Calculated properties

We ran PBE on Ag3SI [R3] and found that its electron effective mass m* is 0.16 m0.
When 27R-silicon carbide [R3m, rhombohedral] (+1% (0001) biaxial strain, out-of-plane dimension fixed) is calculated with GFN1-xTB (tight binding), the electron effective mass m* is 0.58 m0. In the lab, unstrained SiC (α, wurtzite, P63mc) shows an electron mass of 0.6 m_e.
When CdMg4O6Zn [P-3m1, trigonal] ([11-20] axis strained by +2%, remaining dimensions unchanged) is calculated with PBEsol, the electron effective mass m* is 0.34 m0.
When AlCu4In3O8 [P2/m, monoclinic] is calculated with LDA, the electron effective mass m* is 0.49 m0.